Mg2ZrPbO6 (space group R3), +2% biaxial strain in the (0001) plane by SCAN (remark: doubtful) => hole conductivity effective mass (directional harmonic mean) 2.445 mₑ
Mn7Ru (space group Im-3m, no. 229) by PBEsol+SOC => DOS within ~0.2 eV of EF 1.573 states/eV per atom, max. atomic spin moment ms 2.270 μ_B, magnitude of the largest atomic orbital magnetic moment 0.034 μ_B
Au3In2 (space group Fddd, no. 70) by r2SCAN meta-GGA => DOS within ~0.2 eV of EF 0.290 states/eV per atom
Al7As2N3Sb2 (space group P1, no. 1), at the lattice parameters of Ga7N3Sb2As2 by PBEsol+D3 => calculated direct gap Eg,dir 0.917 eV
CsInMo2O8 (space group P-3m1, no. 164), uniaxial ε_[11-20] = +2.4%, ε⊥ = 0 by HSE06 hybrid DFT => average nearest-neighbor distance 1.914 Å, minimum first-shell coordination distance d_min of Cs 3.358 Å, maximum first-shell Cs–neighbour separation r_max 3.517 Å
Ga4Se3Te (space group Cm, no. 8) by GLLB-SC => average electron effective mass 0.18 mₑ
C28H18N6 (space group P-1) by rVV10 => maximum first-shell C–neighbour separation r_max 1.499 Å
PbZn2Se2Te (space group P3m1) by SevenNet-l3i5 (machine-learned potential) (remark: without LO-TO splitting) => highest-frequency Γ mode without LO–TO splitting 193 1/cm
SrCuSCl (space group P4/nmm) by DFT (PBEsol) => average electron effective mass 0.40 mₑ
C14H8Fe2N6O4S4 (space group P-1, no. 2), at 4 GPa by SCAN => calculated electronic band gap 1.59 eV
SSe5W3 (space group Cm, no. 8) by optB88-vdW => calculated electronic band gap 1.05 eV
Na2BePbP2 (space group P3m1) by N12 (remark: doubtful) => static dielectric constant ε0 15.5
Br6Cs2Np (space group Fm-3m, no. 225) by PBEsol+SOC (remark: not the ground state) => magnetization M 0.30 μ_B/atom
AlCaCu2 (space group R-3m, no. 166) by SevenNet-l3i5 (machine-learned potential) => GH 26.88 GPa, VRH-averaged elastic modulus E 69.70 GPa, C11 127.5 GPa, C12 54.17 GPa, C13 25.95 GPa, C33 74.88 GPa
La5Pb2O12 (space group C2/m) by DFT (PBEsol) => cell volume per atom 16.1 Å³/atom
C6H4F8N2O6 (space group P-1, no. 2), [100] axis strained uniaxially by -1% by rVV10 => total energy per atom referenced to zero strain 0.066 meV per atom, uniaxial normal stress (compression negative) -0.265 GPa
Fe3Pd5 (space group P4/mmm, no. 123), [100] axis strained uniaxially by -0.8% by r2SCAN meta-GGA => magnetization M 1.39 μ_B/atom
Li2Se2Sr (space group P-3m1, no. 164) by DFT (PBEsol) => cell volume per atom 22.6 Å³/atom
Ag2CuTa (space group P4/mmm, no. 123) by r2SCAN meta-GGA => cell volume per atom 15.9 Å³/atom
In4P4SeZn (space group R3m, no. 160), +2.4% biaxial (0001) strain at constant perpendicular cell length by HSE06 hybrid DFT => total energy per atom referenced to zero strain 14.11 meV per atom, mean in-plane stress (negative in compression) 3.570 GPa
Ba2CuPt3Sn4 (space group P-4m2, no. 115), [001] axis strained uniaxially by +4.5% by AM05 => DOS within ~0.2 eV of EF 0.522 states/eV per atom
As3PPu4 (space group Pm-3m, no. 221) by HISS => calculated electronic band gap 0.00 eV
Co4GeMo2PtSi4 (space group I4mm, no. 107) by r2SCAN meta-GGA => magnetization M 0.34 μ_B/atom
BiPd2Te (space group P-6m2, no. 187) by r2SCAN+D3(BJ)-ATM+SOC => cell volume per atom 22.0 Å³/atom
Cr2Al (space group P-3m1), spins up-up-down by DFT (PBEsol) => magnetization M 0.00 μ_B/atom
AgCa2LiP2 (space group P-6m2, no. 187) by SevenNet-0 (machine-learned potential) => GH 24.46 GPa, VRH-averaged elastic modulus E 64.51 GPa, C11 111.9 GPa, C12 62.31 GPa, C13 36.71 GPa, C33 68.21 GPa
SrMnO3 (strontium manganite) (space group R-3c, no. 167), in the ferromagnetic phase by DFT (PBEsol) => lattice parameter a 5.367 Å, cell parameter along the c axis 13.03 Å, density ρ 5.842 g/cm^3, average nearest-neighbor distance 2.021 Å
Cu3FS3Te (space group R3m, no. 160) by PBEsol+D3 => cell volume per atom 17.6 Å³/atom
PS2 (space group C2/m), on the lattice of AsS2 by rev-vdW-DF2 => hole conductivity effective mass (directional harmonic mean) 0.337 mₑ
N4Ta2TiZr (space group Pmm2, no. 25), (001)-plane biaxial strain: -1% by r2SCAN meta-GGA => lattice parameter a 2.976 Å, unit-cell parameter b 5.407 Å, cell parameter along the c axis 5.263 Å, density ρ 10.92 g/cm^3, average nearest-neighbor distance 2.174 Å, minimum first-shell coordination distance d_min of Ti 2.175 Å
SnS2 (tin disulfide) (space group R-3m, no. 166), (10-10)-plane biaxial strain: +1.5% by rev-vdW-DF2 => total energy per atom referenced to zero strain 2.205 meV per atom, mean in-plane stress (negative in compression) 1.085 GPa
Al2CoIr (space group P4/mmm, no. 123), at the lattice parameters of IrCoGa2 by rSCAN => magnetization M 0.11 μ_B/atom